Computed values

According to HISS, a sheet of YZnPS has a CBM depth below vacuum of 4.8 eV.

At the r2SCAN meta-GGA level, Sc₈B₁₅C (P-6m2, No. 187) shows an electronic DOS in a window of about ±0.4 eV centered on the Fermi energy of 0.270 states/eV per atom.

According to rev-vdW-DF2, an atomically thin sheet of ordered Hf₀.₆Ti₀.₄S₀.₄Se₁.₆ (C2/m, No. 12) (1 monolayer) (remark: doubtful: it includes the strain energy of another functional's geometry) has a formation energy from the elements of -1.3 eV/atom.

At the PBEsol+DMFT level, a chlorine-on-boron substitution in Ni₂B (dinickel boride) (I4/mcm, No. 140) (1-in-8 replacement) shows a largest paramagnetic-state d-shell local moment at long times of 0.071 Bohr magnetons and a maximum instantaneous local moment of a d shell of 1.035 Bohr magnetons.

According to SOGGA, a (110) slab of Al₂GeSe (I-42d, No. 122) (8.1 Å thin film) (remark: doubtful: it includes the strain energy of another functional's geometry) has a surface energy σ of 0.7 J/m².

At the r2SCAN meta-GGA level, a (110) surface slab of Al₂FeMn (≈8 Å thick, Al → In substitution at the outermost Al sites) shows an electronic DOS in a window of about ±0.2 eV centered on the Fermi energy of 0.513 states/eV per atom, a spin polarization near the Fermi level of -28.50 % and a maximum site-projected spin moment of 3.395 Bohr magnetons.

At the HSE06 hybrid DFT level, Hf3ZrC2Sn2 (P3m1) shows an electronic DOS in a window of about ±0.2 eV centered on the Fermi energy of 0.315 states/eV per atom.

At the r2SCAN meta-GGA level, a phosphorus-on-germanium substitution (next to 2 Ge and 2 Sn) in ordered Sn₀.₅Ge₀.₅ (Cm, No. 8) (1-in-18 replacement) shows a substitutional energy of 0.4 eV.

According to HSE06 hybrid DFT, the (11-20) surface of SrCuGe (P-6m2) (12.5 Å film) (remark: doubtful: it includes the strain energy of another functional's geometry) has a surface energy σ of 0.9 J/m².

According to DFT (PBEsol), ordered La₂Te₀.₇₅S₂.₂₅ (C2, No. 5) has a V/N of 32 Å³/atom.

At the r2SCAN meta-GGA level, the neutral zinc vacancy (site 1 of 8) in ordered ZnS₀.₁₂₅Se₀.₈₇₅ (P3m1, No. 156) (48-atom supercell, elemental reference states) shows a formation enthalpy of 3.8 eV.

At the r²SCAN+SOC level, a (100) slab of Bi₄Sc₅Se (I4/mmm, No. 139) (8.3 Å thin film) shows a work function of 3.8 eV.